At the HISS level, V_Ge near the GeO2/Ge(001) interface (7.9 Å into the Ge from interface 1, at a site bonded to 4 Ge) (remark: one site in one model; one charge is only metastable; a nearby site is lower; a lower state of another sort isn't counted; not converged with the cell's size; the same calculation in HSE06 missed its lab check) shows an energy of the -3/-4 charge transition level above the valence-band maximum of germanium of 1.19 eV.